Calculated properties

Task: estimate the RPBE//rev-vdW-DF2 result for the reaction MoHCp(CO)3* → MoHCp(CO)2* + CO* on Mo(110) precovered with 11.4 H per nm² (1.75 nm² cell) (remark: the saddle has no imaginary mode on a rigid slab; DFT didn't follow the whole path; the saddle is mainly another motion than the bond's breaking; the top lies below the separated reactants or products).
Answer: TS energy vs. gas-phase reactant -1.74 eV and TS energy shift, covered minus clean surface, gas-referenced 1.14 eV

Q: What does r2SCAN+rVV10//rev-vdW-DF2 give for the elementary step Ru(CH₂CHCHCH₂)(CO)₃* → Ru(CH₂CHCHCH₂)(CO)₂* + CO* on Ru(0001) at an H precoverage of 10.1 nm⁻² (supercell area of 1.59 nm²) (remark: the same calculation in rev-vdW-DF2 missed its lab check on clean surfaces' barriers; the search may have missed a lower arrangement of the layer)?
A: The TS energy vs. gas-phase reactant is -3.59 eV and the TS energy shift, covered minus clean surface, gas-referenced is 0.53 eV.